Formula	Symmetry	Case	Method	Displacement of Cu from the lattice site [Å]
cubic BAs	F-43m	Cu substitutional on B, q = -2	r²SCAN	0.00